Calculated properties

We ran PBEsol+DMFT on the (110) surface of Sc4Ru3Si [P4/mmm] (4.6 Å film) and found that its calculated band gap is 0.00 eV.
When NbFeGe [#62] is calculated with PBEsol, the calculated band gap is 0.00 eV.
When a CdSnWO₆(1 0 0) slab [#102] (film thickness 9.7 Å) is calculated with r2SCAN, the calculated band gap is 2.67 eV.
We ran N12-SX on a (112̄0)-oriented slab of Ba₂AuCu (thickness ≈ 9 Å, Hg substituted for the outermost Au) and found that its calculated band gap is 0.00 eV.
When Ti₂VPd [#40] is calculated with HSE06, the calculated band gap is 0.00 eV.
When an YIr₂GaSi(1 0 0) slab [#129] (film thickness 6.1 Å) is calculated with HSE06, the calculated band gap is 0.00 eV.
We ran HISS+SOC on a Sc₃Pt₂Al(1 0 0) slab [#71] (film thickness 3.5 Å) and found that its calculated band gap is 0.00 eV.
When IrPt₃ [#129] is calculated with HSE06, the calculated band gap is 0.00 eV.
We ran PBEsol on the (110) surface of Ta3W4Cr [P4/mmm] (4.5 Å film) and found that its calculated band gap is 0.00 eV.
We ran HSE06 on a (0001)-oriented slab of Fe₂Co₂Ge (film thickness ~12 Å, plane indexed on the ordered lattice) and found that its calculated band gap is 0.00 eV.
We ran GW (G₀W₀@HSE06) on LiAgCuTaTe₄ [#16] and found that its calculated band gap is 1.96 eV.
When YCuMoWO₈ [#1] is calculated with PBEsol, the calculated band gap is 0.95 eV.
We ran r2SCAN on a (0001)-oriented slab of Ag₄Cu (parent-cubic {111} orientation, thickness of about 11 Å, with replacement of the outermost silver by lithium) and found that its calculated band gap is 0.00 eV.
When YPdAs₂ [#129] is calculated with HSE06, the calculated band gap is 0.00 eV.
We ran HSE06 on an YScAgCu(1 1 0) slab [#99] (film thickness 7.2 Å) and found that its calculated band gap is 0.00 eV.
When the (010) surface of AgIn2Te3I [Cm] (8.9 Å film) is calculated with HSE06, the calculated band gap is 1.41 eV.
When the (001) surface of Nb5Ru6Pd [Immm] (12.7 Å film) is calculated with HSEsol, the calculated band gap is 0.00 eV.
We ran HSE03 on a cubic CaZrF₆(1 1 0) slab (film thickness 12.0 Å) and found that its calculated band gap is 7.67 eV.
When the (010) surface of ZnTiN2 [Pna21] (6.5 Å film) is calculated with HSE06, the calculated band gap is 2.85 eV.
We ran PBEsol+DMFT on a (0001)-oriented slab of Rh₂Co (parent-cubic {111} orientation, thickness of about 13 Å, with replacement of the outermost rhodium by silver) and found that its calculated band gap is 0.00 eV.
We ran HSE06 on NbV₂C [#63] and found that its calculated band gap is 0.00 eV.
We ran GW (G₀W₀@r2SCAN) on Y3ScAl2N6 [C2/m] and found that its calculated band gap is 1.40 eV.
When a VPd₆Cu₅(0 1 0) slab [#65] (film thickness 11.7 Å) is calculated with optPBE-vdW, the calculated band gap is 0.00 eV.
We ran HISS on In₂Te₅ [#12] and found that its calculated band gap is 1.31 eV.
When a sheet of Ti2Sn3S4Se6 [Cm] (2 layers) is calculated with HSE06+D3(BJ), the calculated band gap is 0.98 eV.
We ran r2SCAN on a CrB-type SrGe(0 0 1) slab (film thickness 18.6 Å) and found that its calculated band gap is 0.00 eV.
When a Cu₂AlTeSe₂(1 0 0) slab [#36] (film thickness 5.9 Å) is calculated with vdW-DF2, the calculated band gap is 0.00 eV.
We ran LDA on a Sr₆Pt₂Pd(112̄0) slab [#162] (film thickness 11.0 Å) and found that its calculated band gap is 0.00 eV.
When a Ti₂N(112̄0) slab [#162] (film thickness 10.2 Å) is calculated with HSE06, the calculated band gap is 0.00 eV.
We ran HSE06 on an Y₃InS(1 0 0) slab [#63] (film thickness 3.9 Å) and found that its calculated band gap is 0.00 eV.
We ran r2SCAN on a SrGa₆(1 0 1) slab [#125] (film thickness 9.5 Å) and found that its calculated band gap is 0.00 eV.
We ran rev-vdW-DF2 on LaAuGa₂ [#63] and found that its calculated band gap is 0.00 eV.